| formula | symmetry | system | theory | remark | result |
|---|---|---|---|---|---|
| Zr3S4Te2 | P-3m1, trigonal | at a pressure of 3 GPa | v2-sregTM | - | density of states within about 0.2 eV of the Fermi energy 0.245 states/eV per atom |
| Sn2SrBaTe4 | P2/m, monoclinic | - | DFT (PBEsol) | doubtful | average high-frequency dielectric constant 11.74; polarization-averaged long-wavelength refractive index 3.427 |
| β1-AlCu3 | Fm-3m, cubic | -1% [001] uniaxial strain | DFT (PBEsol) | - | density of states within about 0.2 eV of the Fermi energy 0.266 states/eV per atom; Fermi-surface average of v_F 11.76 10⁵ m/s |
| InCuRhMg | Pmmm, orthorhombic | - | MACE-MPA-0 (machine-learned potential) | - | V/N 16.1 Å³/atom |
| ordered InSb0.25P0.75 | P-43m, cubic | - | PET-OMAD-S (machine-learned potential) | - | longitudinal wave velocity of the polycrystalline aggregate 4.289 km s⁻¹; transverse acoustic velocity v_T in polycrystalline form 2.332 km s⁻¹; elastic Debye temperature θ_D 256.6 K |
| antifluorite Li2O | - | +1.5% [001] uniaxial strain | DFT (PBEsol) | - | total energy per atom referenced to zero strain 1.144 meV/atom; uniaxial stress σ (positive in tension) 3.044 GPa |
| Sr2SeH2 | I4/mmm, tetragonal | - | r2SCAN-L | - | heat of formation -1.25 eV/atom |
| Li4CaBi2 | R-3m | - | DFT (PBEsol) | doubtful | average high-frequency dielectric constant 11.97; polarization-averaged long-wavelength refractive index 3.459 |